Calculated properties

We ran r2SCAN on r2SCAN+rVV10 geometries on an N atom (in C10H31N5Ta; bonded to H, 2 C and Ta) of reacted Ta(NMe2)5 (turned into C10H31N5Ta (with H from the slab, on O)) on amorphous SiO2 surface with OH at an areal density of 4.1 nm⁻² (coverage 0.69 per nm²) (remark: one small patch, and a learned potential made the glass; the surface is metastable, as it has a lower form; other products may be lower) and found that its ground-state q_Bader(N) is -1.18 e, its net Bader charge of the core-ionized nitrogen atom, core-hole charge included is -1.17 e and its Bader electrons gained by the adsorbate upon core-hole creation (overestimates the charge transfer) is 0.05.

When an O atom (neighbours Ga at 1.82 Å (which has 3 O), Ga at 1.88 Å (4 O), In at 2.21 Å (5 O); 2.78 Å from the defect) at an O vacancy (charge +1; the missing O was bonded to 2 In and 1 Ga; nearest metals Ga at 1.9 Å, In at 2.0 Å, In at 2.5 Å, Ga at 3.3 Å and In at 3.7 Å) in amorphous InGaZnO4 of low density (4.75 g/cm³) is calculated with LAK on r2SCAN geometries (remark: not checked against measurements; a learned potential made the glass; this form is never the stable one in HSE06), the ¹⁷O isotropic hyperfine coupling constant is -39.5 MHz, the smallest-magnitude principal value of the ¹⁷O hyperfine tensor is -27.1 MHz, the oxygen-17 principal hyperfine parameter A of intermediate magnitude is -27.6 MHz and the largest-magnitude ¹⁷O A-tensor principal component is -63.7 MHz.